Computed values

- Hf3ZrC3N (#8), point defect P_N (next to 3 Hf and 3 Zr), 1/6 substitution: SevenNet-0 (machine-learned potential) substitution energy E_sub 2.26 eV